Computed values

* monoclinic ordered Sc0.4Ga0.4Al0.2N [C2/m, no. 12]: DFT-PBEsol hole effective mass (harmonic mean over directions) 0.565 m_e